r2SCAN predicts that La<sub>4</sub>RuRh<sub>2</sub> (C2/m) has an elastic constant C<sub>44</sub> of 11.4 GPa, an elastic constant C<sub>55</sub> of 23.7 GPa, an elastic constant C<sub>66</sub> of 14.9 GPa, an elastic constant C<sub>15</sub> of 7.3 GPa, an elastic constant C<sub>25</sub> of -9.0 GPa and an elastic constant C<sub>35</sub> of 5.8 GPa.

HSE06 predicts that KTcF<sub>5</sub> (C2/c) has a theoretical bandgap of 3.5 eV.

r2SCAN predicts that Mo<sub>2</sub>IrPd (Pmm2) has a D(E<sub>F</sub>) of 0.63 per eV per atom.

r2SCAN shifted to the HSE06 gap predicts that Cs<sub>2</sub>MgMnH<sub>6</sub> (P-3m1) has a long-wavelength refractive index of 1.77, an electronic contribution to the dielectric constant of 3.12, a refractive index at 589 nm of 1.82, a Δn (long-wavelength limit) of 0.055, a double refraction for 589 nm light of 0.074 and a lowest photon energy with direct absorption coefficient α<sub>dir</sub> ≥ 1 μm⁻¹ of 3.13 eV.

r2SCAN gives LaNi<sub>5</sub>Ge<sub>2</sub> (Immm) an elastic constant C<sub>44</sub> of 27.8 GPa, an elastic constant C<sub>55</sub> of 74.5 GPa and an elastic constant C<sub>66</sub> of 38.3 GPa.

r2SCAN+rVV10 predicts that TiSnSe<sub>3</sub> (P2<sub>1</sub>/m) has an optical reflectivity R at 450 nm of 38 %, an optical reflectivity R at 550 nm of 34 %, an optical reflectivity R at 633 nm of 34 % and an optical reflectivity R at 650 nm of 35 %.

r2SCAN predicts that Sc<sub>8</sub>ZrN<sub>6</sub> (R-3) has an ε<sub>1</sub> at 633 nm of -3.2 and an ε<sub>2</sub> at 633 nm of 12.

r2SCAN gives Ca<sub>2</sub>Pd<sub>5</sub>Au<sub>2</sub>In (P4/mbm) a bare conduction-electron plasma energy E<sub>p</sub> of 3.55 eV, a minimum Drude plasma frequency over polarization directions of 2.67 eV, a lowest bulk plasmon energy of 7.42 eV, a LSPR quality factor −ε′/ε″ (λ = 633 nm) of 0.13, a solar absorptance α<sub>s</sub> (opaque) of 42 % and a T<sub>vis</sub> of a 10 nm film of 30 %.

r2SCAN shifted to the HSE06 gap gives Rb<sub>2</sub>PtClF<sub>3</sub> (Amm2) a lowest photon energy with direct absorption coefficient α<sub>dir</sub> ≥ 1 μm⁻¹ of 4.59 eV, a theoretical blueshift of the absorption onset from the bandgap of 0.75 eV, a lowest photon energy with direct absorption coefficient α<sub>dir</sub> ≥ 10 μm⁻¹ of 5.87 eV, a direct optical absorption coefficient α at λ = 589 nm of 0.00 per μm and a photovoltaic efficiency limit of a 0.5 μm film from direct optical transitions of 0.0 %.

r2SCAN+rVV10 gives Sr<sub>2</sub>GaBiSb (Pmmn) a number of 4s electrons per gallium atom in filled states of 1.4, an occupied Ga 4s band center relative to the Fermi level of -6.57 eV, a number of 4p electrons per gallium atom in filled states of 2.2, a number of 6s electrons per bismuth atom in filled states of 1.7, an occupied Bi 6s band center relative to the Fermi level of -11.03 eV and a number of 6p electrons per bismuth atom in filled states of 4.0.

r2SCAN+rVV10 gives BaEuPBr (R3m) a ρλ figure of merit along the worst transport axis of 310 ×10⁻¹⁶ Ω m² and a current spin polarization of 85 %.

r2SCAN+rVV10 gives Rb<sub>3</sub>Ac<sub>3</sub>NpSe<sub>8</sub> (R-3m) a spacing between the uppermost valence band and the next one of like spin of 0.03 eV.

r2SCAN predicts that Ti<sub>3</sub>Nb<sub>3</sub>GeSi<sub>2</sub> (P-62m) has an interband part of Im ε(ω) at a photon energy of 0.5 eV of 69, an interband part of Im ε(ω) at a photon energy of 0.75 eV of 41, an interband part of Im ε(ω) at a photon energy of 1 eV of 36, an interband part of Im ε(ω) at a photon energy of 1.25 eV of 28, an interband part of Im ε(ω) at a photon energy of 1.5 eV of 35 and an interband part of Im ε(ω) at a photon energy of 2 eV of 29.

r2SCAN predicts that Fe2Rh (Cmcm) has a Fe–Fe nearest-neighbor distance of 2.51 angstrom and a Fe–Rh nearest-neighbor distance of 2.56 angstrom.

r2SCAN gives Pu<sub>2</sub>Ni<sub>4</sub>GaSi<sub>3</sub> (P-4m2) a number of 4s electrons per gallium atom in filled states of 1.1, an occupied Ga 4s band center relative to the Fermi level of -6.85 eV, a number of 4p electrons per gallium atom in filled states of 2.2, an occupied Ga 4p band center relative to the Fermi level of -3.43 eV, a number of 3p electrons per silicon atom in filled states of 2.8 and an occupied Si 3p band center relative to the Fermi level of -3.34 eV.

r2SCAN+rVV10 predicts that Ag<sub>2</sub>TeSe<sub>2</sub>S (Cc) has an electron effective mass m<sub>n</sub>* (density of states) of 1.0 m_0, an effective conduction band density of states (300 K) of 2.7e+19 cm^-3, an E<sub>CB2</sub> − E<sub>CB1</sub> of 0.12 eV, a hole effective mass m<sub>p</sub>* of 0.55 m_0, a valence band DOS mass of 1.1 m_0 and a valence-band effective DOS at 300 K of 2.7e+19 cm^-3.

r2SCAN gives Co3Ga (P63/mmc) a main component V<sub>zz</sub> of the EFG tensor at Co of -0.91 ×10²¹ V/m², a quadrupole asymmetry parameter for cobalt of 0.97, a Co quadrupolar coupling constant C<sub>Q</sub> (absolute value) of 9.21 MHz, a frequency of the uppermost Co NQR line of 1.77 MHz, a main component V<sub>zz</sub> of the EFG tensor at Ga of -0.59 ×10²¹ V/m² and a quadrupole asymmetry parameter for gallium of 0.00.

r2SCAN gives TiTaRh (C2/m) a Drude plasma energy ħΩ_p of 4.69 eV, a v<sub>F</sub>,rms of 4.56 ×10⁵ m/s, a bulk resistivity × electron mean free path of 11.1 ×10⁻¹⁶ Ω m², a ħω_p,min of 3.87 eV, a largest principal plasma frequency of 5.46 eV and a product of bulk resistivity and mean free path (ρ<sub>0λ</sub>) along the optimal axis of 8.22 ×10⁻¹⁶ Ω m².

r2SCAN gives Ti2TaC2 (C2/c) a ρλ figure of merit along the worst transport axis of 19.4 ×10⁻¹⁶ Ω m².

r2SCAN+rVV10 predicts that Ba<sub>3</sub>PbUS<sub>6</sub> (R-3c) has a theoretical bandgap of 1.0 eV.

r2SCAN gives MnNi<sub>3</sub> (I4/mmm) a spontaneous magnetization of 1.46 T and a spin polarization P at the Fermi energy of -65 %. In experiments on MnNi3 (Cu3Au type, ordered, Pm-3m), the saturation magnetisation is 1.11 T (annealed near 400 C, low temperature, approximate).

r2SCAN+U gives SrNiF<sub>6</sub> (R-3) a first-order pressure coefficient of the electronic gap of -3.6 meV/GPa, a theoretical ∂E<sub>g</sub>/∂(ln V) of 0.11 eV, a theoretical derivative of the smallest direct gap with respect to ln V of 0.10 eV and a K of 29.5 GPa.

r2SCAN predicts that Ca<sub>2</sub>AcNbO<sub>6</sub> (Pc) has a cell volume per atom of 14 Å3/atom.

r2SCAN predicts that Y<sub>3</sub>Au<sub>2</sub>Al<sub>9</sub> (Immm) has a σ<sub>abs</sub>/V for a small spherical nanoparticle in water at λ = 400–700 nm of 11 μm²/μm³ and a σ<sub>abs</sub>/V for a small spherical nanoparticle in water at λ = 700–1350 nm of 3.9 μm²/μm³.